Simulation summary

According to GGA-PBEsol, Cs2TlVSe4 (I-42m, #121) (at 0.5 GPa) has a lowest zone-centre optic mode frequency (negative when imaginary) of 32.93 cm^-1, an average high-frequency dielectric constant of 6.208 and a directionally averaged long-wavelength refractive index of 2.492.